Calculated properties

formula, system, method, remark, electric quadrupole coupling constant C_Q of the O-17 nucleus [MHz], electric field gradient asymmetry parameter
amorphous InGaZnO4, "O atom (bonded to 1 Ga and 2 Zn; 2.77 Å from the defect) at an O vacancy (charge +2; the missing O was bonded to 2 Ga and 1 Zn; nearest metals Ga at 2.1 Å, Zn at 2.2 Å, Ga at 2.6 Å, Zn at 3.0 Å and In at 3.2 Å)", r²SCAN, such values missed their lab check; a learned potential made the glass, 5.59, 0.35